Calculated properties

Q: What does r2SCAN give for Hf4Fe3Cu (P4/mmm)?
A: The d(log moment)/d(log volume) is 3.15 and the modulus of hydrostatic compression is 142 GPa.

Task: estimate the r2SCAN result for LaScFe2Ge2C (Cm).
Answer: d(log moment)/d(log volume) 1.30 and modulus of hydrostatic compression 94.6 GPa

Q: What does r2SCAN give for MnBe12 (I4/mmm)?
A: The d(log moment)/d(log volume) is 1.57 and the modulus of hydrostatic compression is 116 GPa.